{"compound": "monoclinic Al₂AsB₂PSb₂", "space_group": "#5", "method": "PBEsol", "G_VRH [GPa]": 52.92, "Young's modulus E in the Hill approximation [GPa]": 131.8, "Poisson's ratio (Voigt–Reuss–Hill average)": 0.245, "hardness (Vickers, empirical estimate) [GPa]": 7.992, "longitudinal wave velocity of the polycrystalline aggregate [km/s]": 5.908}
{"compound": "trigonal Cr₂Rh₉V", "space_group": "#164", "method": "PET-OMat-S (machine-learned potential)", "G_VRH [GPa]": 146.4, "Young's modulus E in the Hill approximation [GPa]": 361.2, "C11 [GPa]": 446.3, "C12 [GPa]": 129.4, "C13 [GPa]": 101.6, "C33 [GPa]": 473.1}
{"compound": "tetragonal AuGaTe₂", "space_group": "#122", "method": "BEEF-vdW", "G_VRH [GPa]": 17.09, "Young's modulus E in the Hill approximation [GPa]": 45.13, "C11 [GPa]": 57.36, "C12 [GPa]": 34.76, "C13 [GPa]": 34.77, "C33 [GPa]": 53.50}
{"compound": "monoclinic P₄Sr₃Zn₂", "space_group": "#12", "method": "MACE-MPA-0 (machine-learned potential)", "G_VRH [GPa]": 30.38, "Young's modulus E in the Hill approximation [GPa]": 76.30, "Poisson's ratio (Voigt–Reuss–Hill average)": 0.256, "longitudinal wave velocity of the polycrystalline aggregate [km/s]": 4.743, "transverse wave speed cT in a polycrystalline solid [km/s]": 2.717, "elastic Debye temperature θD [K]": 315.1}
{"compound": "trigonal C₃HfMo₂", "space_group": "#164", "method": "SevenNet-l3i5 (machine-learned potential)", "G_VRH [GPa]": 126.1, "Young's modulus E in the Hill approximation [GPa]": 334.0, "C11 [GPa]": 495.2, "C12 [GPa]": 224.8, "C13 [GPa]": 254.7, "C33 [GPa]": 402.4}
{"compound": "rhombohedral LiPSn", "space_group": "#166", "method": "SevenNet-0 (machine-learned potential)", "G_VRH [GPa]": 19.95, "Young's modulus E in the Hill approximation [GPa]": 51.59, "C11 [GPa]": 84.07, "C12 [GPa]": 34.17, "C13 [GPa]": 19.53, "C33 [GPa]": 65.57}
{"compound": "tetragonal Al₃Ni₂Rh", "space_group": "#123", "method": "PET-OMat-S (machine-learned potential)", "G_VRH [GPa]": 78.03, "Young's modulus E in the Hill approximation [GPa]": 202.7, "C11 [GPa]": 237.3, "C12 [GPa]": 124.9, "C13 [GPa]": 142.9, "C33 [GPa]": 212.9}
{"compound": "tetragonal H₄Mg₂Pd", "space_group": "#139", "method": "MACE-MPA-0 (machine-learned potential)", "G_VRH [GPa]": 36.61, "Young's modulus E in the Hill approximation [GPa]": 93.93, "C11 [GPa]": 121.5, "C12 [GPa]": 58.21, "C13 [GPa]": 30.28, "C33 [GPa]": 170.0}
{"compound": "rhombohedral CaH₆Pd", "space_group": "#166", "method": "PET-MAD-S 1.6 (machine-learned potential)", "G_VRH [GPa]": 27.19, "Young's modulus E in the Hill approximation [GPa]": 67.29, "C11 [GPa]": 81.48, "C12 [GPa]": 20.47, "C13 [GPa]": 21.73, "C33 [GPa]": 94.43}
{"compound": "rhombohedral AlLa₂LuO₆", "space_group": "#148", "method": "SevenNet-l3i5 (machine-learned potential)", "G_VRH [GPa]": 61.22, "Young's modulus E in the Hill approximation [GPa]": 162.8, "C11 [GPa]": 271.1, "C12 [GPa]": 125.8, "C13 [GPa]": 97.82, "C33 [GPa]": 250.8}
{"compound": "BaScF5", "space_group": "P4/mmm", "method": "PET-MAD-S 1.6 (machine-learned potential)", "G_VRH [GPa]": 46.87, "Young's modulus E in the Hill approximation [GPa]": 122.2, "C11 [GPa]": 198.3, "C12 [GPa]": 101.7, "C13 [GPa]": 46.74, "C33 [GPa]": 162.9}
{"compound": "La2Ni3Ga", "space_group": "P-6m2", "method": "SevenNet-l3i5 (machine-learned potential)", "G_VRH [GPa]": 8.92, "Young's modulus E in the Hill approximation [GPa]": 25.83, "C11 [GPa]": 111.1, "C12 [GPa]": 101.7, "C13 [GPa]": 73.77, "C33 [GPa]": 79.09}
{"compound": "cubic AlCdRh₂", "space_group": "#225", "method": "PET-OMAD-S (machine-learned potential)", "G_VRH [GPa]": 67.88, "Young's modulus E in the Hill approximation [GPa]": 181.1, "C11 [GPa]": 249.8, "C12 [GPa]": 147.4, "C44 [GPa]": 81.99, "Poisson's ratio (Voigt–Reuss–Hill average)": 0.334}
{"compound": "Zr4CN", "space_group": "Cmmm", "method": "PET-OMAD-S (machine-learned potential)", "G_VRH [GPa]": 72.31, "Young's modulus E in the Hill approximation [GPa]": 188.7, "Poisson's ratio (Voigt–Reuss–Hill average)": 0.305, "longitudinal wave velocity of the polycrystalline aggregate [km/s]": 6.193, "transverse wave speed cT in a polycrystalline solid [km/s]": 3.281, "elastic Debye temperature θD [K]": 432.3}
{"compound": "tetragonal Co₄CuLu₅", "space_group": "#123", "method": "PET-OMat-S (machine-learned potential)", "G_VRH [GPa]": 46.44, "Young's modulus E in the Hill approximation [GPa]": 119.2, "C11 [GPa]": 159.0, "C12 [GPa]": 56.99, "C13 [GPa]": 59.02, "C33 [GPa]": 160.4}
{"compound": "orthorhombic Al₃As₅BGa", "space_group": "#44", "method": "GFN1-xTB (tight binding)", "G_VRH [GPa]": 30.80, "Young's modulus E in the Hill approximation [GPa]": 81.44, "Poisson's ratio (Voigt–Reuss–Hill average)": 0.322, "hardness (Vickers, empirical estimate) [GPa]": 4.651, "longitudinal wave velocity of the polycrystalline aggregate [km/s]": 5.163, "transverse wave speed cT in a polycrystalline solid [km/s]": 2.646}
{"compound": "orthorhombic AlCa₂Ge", "space_group": "#63", "method": "PET-OMAD-S (machine-learned potential)", "G_VRH [GPa]": 28.71, "Young's modulus E in the Hill approximation [GPa]": 71.56, "Poisson's ratio (Voigt–Reuss–Hill average)": 0.246, "longitudinal wave velocity of the polycrystalline aggregate [km/s]": 5.148, "transverse wave speed cT in a polycrystalline solid [km/s]": 2.986, "elastic Debye temperature θD [K]": 346.0}
{"compound": "Ag2Ga2S3Te", "space_group": "C2", "method": "PET-OMat-S (machine-learned potential)", "G_VRH [GPa]": 14.50, "Young's modulus E in the Hill approximation [GPa]": 39.78, "Poisson's ratio (Voigt–Reuss–Hill average)": 0.371, "longitudinal wave velocity of the polycrystalline aggregate [km/s]": 3.782, "transverse wave speed cT in a polycrystalline solid [km/s]": 1.711, "elastic Debye temperature θD [K]": 198.4}
{"compound": "orthorhombic AsIn₃NP", "space_group": "#44", "method": "PET-MAD-S 1.6 (machine-learned potential)", "G_VRH [GPa]": 33.58, "Young's modulus E in the Hill approximation [GPa]": 88.23, "Poisson's ratio (Voigt–Reuss–Hill average)": 0.314, "hardness (Vickers, empirical estimate) [GPa]": 5.070, "longitudinal wave velocity of the polycrystalline aggregate [km/s]": 4.668, "transverse wave speed cT in a polycrystalline solid [km/s]": 2.432}
{"compound": "IrSnSe", "space_group": "P21/c", "method": "SevenNet-0+D3(BJ) (machine-learned potential)", "G_VRH [GPa]": 31.99, "Young's modulus E in the Hill approximation [GPa]": 88.46, "Poisson's ratio (Voigt–Reuss–Hill average)": 0.383, "longitudinal wave velocity of the polycrystalline aggregate [km/s]": 3.951, "transverse wave speed cT in a polycrystalline solid [km/s]": 1.722, "elastic Debye temperature θD [K]": 213.3}
{"compound": "YGaF6", "space_group": "Fm-3m", "method": "PET-MAD-S 1.6 (machine-learned potential)", "G_VRH [GPa]": 38.88, "Young's modulus E in the Hill approximation [GPa]": 102.5, "C11 [GPa]": 238.3, "C12 [GPa]": 21.89, "C44 [GPa]": 16.31, "Poisson's ratio (Voigt–Reuss–Hill average)": 0.318}
{"compound": "Ba4Sr6PdPt", "space_group": "C2/m", "method": "PET-OMAD-S (machine-learned potential)", "G_VRH [GPa]": 9.13, "Young's modulus E in the Hill approximation [GPa]": 22.23, "highest zone-center phonon frequency of the computed cell [cm^-1]": 140.7, "mixing energy relative to Ba₂Sr₃Pd and Ba₂Sr₃Pt in the Immm structure [meV atom⁻¹]": -0.906, "Poisson's ratio (Voigt–Reuss–Hill average)": 0.217, "longitudinal wave velocity of the polycrystalline aggregate [km/s]": 2.503}
{"compound": "trigonal Ca₂LuS₃", "space_group": "#164", "method": "PET-OMat-S (machine-learned potential)", "G_VRH [GPa]": 44.90, "Young's modulus E in the Hill approximation [GPa]": 109.8, "C11 [GPa]": 122.6, "C12 [GPa]": 31.10, "C13 [GPa]": 43.30, "C33 [GPa]": 114.0}
{"compound": "RbCdSbBr2Cl4", "space_group": "C2", "method": "PBEsol", "G_VRH [GPa]": 4.47, "Young's modulus E in the Hill approximation [GPa]": 12.05, "highest zone-center phonon frequency of the computed cell [cm^-1]": 229.7, "mixing energy relative to RbCdSbCl₆ and RbCdSbBr₆ in the P312 structure [meV atom⁻¹]": -0.437, "Poisson's ratio (Voigt–Reuss–Hill average)": 0.348, "longitudinal wave velocity of the polycrystalline aggregate [km/s]": 2.376}
{"compound": "rhombohedral Cd₃Hg₄Se₂Te₅", "space_group": "#160", "method": "PBEsol", "G_VRH [GPa]": 13.88, "Young's modulus E in the Hill approximation [GPa]": 37.65, "C11 [GPa]": 66.58, "C12 [GPa]": 34.57, "C13 [GPa]": 30.08, "C33 [GPa]": 70.80}
{"compound": "tetragonal GeTe₃", "space_group": "#123", "method": "PBEsol", "G_VRH [GPa]": 14.95, "Young's modulus E in the Hill approximation [GPa]": 41.17, "C11 [GPa]": 94.58, "C12 [GPa]": 68.50, "C13 [GPa]": 13.81, "C33 [GPa]": 123.4}
{"compound": "triclinic AsInSSe₃", "space_group": "#1", "method": "PET-MAD-S 1.6 (machine-learned potential)", "G_VRH [GPa]": 10.05, "Young's modulus E in the Hill approximation [GPa]": 25.32, "Poisson's ratio (Voigt–Reuss–Hill average)": 0.260, "longitudinal wave velocity of the polycrystalline aggregate [km/s]": 2.662, "transverse wave speed cT in a polycrystalline solid [km/s]": 1.517, "elastic Debye temperature θD [K]": 163.3}
{"compound": "hexagonal Ir₂Te", "space_group": "#194", "method": "MACE-MPA-0 (machine-learned potential)", "remark": "doubtful: it relaxed to a cell whose proportions differ from the given one's by over 8%", "G_VRH [GPa]": 42.59, "Young's modulus E in the Hill approximation [GPa]": 116.7, "C11 [GPa]": 211.6, "C12 [GPa]": 146.9, "C13 [GPa]": 118.7, "C33 [GPa]": 177.5}
{"compound": "Ca2PBr", "space_group": "R-3m", "system": "on the lattice of Ca2PI", "method": "LDA", "G_VRH [GPa]": 17.80, "Young's modulus E in the Hill approximation [GPa]": 44.15, "C11 [GPa]": 66.96, "C12 [GPa]": 17.65, "C13 [GPa]": 10.44}
{"compound": "tetragonal CaN₂Sn", "space_group": "#122", "method": "PET-OMAD-S (machine-learned potential)", "remark": "doubtful: the cell is unstable against strain in DFT", "G_VRH [GPa]": 47.55, "Young's modulus E in the Hill approximation [GPa]": 122.2, "C11 [GPa]": 244.9, "C12 [GPa]": 72.85, "C13 [GPa]": 64.58, "C33 [GPa]": 84.50}
{"compound": "orthorhombic Na₃NbS₂Se₂", "space_group": "#42", "method": "PET-OMAD-S (machine-learned potential)", "G_VRH [GPa]": 8.48, "Young's modulus E in the Hill approximation [GPa]": 22.83, "Poisson's ratio (Voigt–Reuss–Hill average)": 0.346, "longitudinal wave velocity of the polycrystalline aggregate [km/s]": 3.280, "transverse wave speed cT in a polycrystalline solid [km/s]": 1.592, "elastic Debye temperature θD [K]": 185.1}
{"compound": "monoclinic NiTa", "space_group": "#11", "method": "PET-OMat-S (machine-learned potential)", "G_VRH [GPa]": 63.63, "Young's modulus E in the Hill approximation [GPa]": 172.7, "Poisson's ratio (Voigt–Reuss–Hill average)": 0.357, "longitudinal wave velocity of the polycrystalline aggregate [km/s]": 4.543, "transverse wave speed cT in a polycrystalline solid [km/s]": 2.143, "elastic Debye temperature θD [K]": 295.4}